crystal & space group & method & remark & HfSi$_{2}$–ZrSi$_{2}$ mixing energy (Cmcm endmembers as reference) [meV per atom] \\
\hline
triclinic ordered Hf$_{0.5}$Zr$_{0.5}$Si$_{2}$ & P-1 & rSCAN & doubtful: it includes the strain energy of another functional's geometry & 0.217 \\
monoclinic ordered Hf$_{0.75}$Zr$_{0.25}$Si$_{2}$ & Cm & rSCAN & doubtful: it includes the strain energy of another functional's geometry & -0.030 \\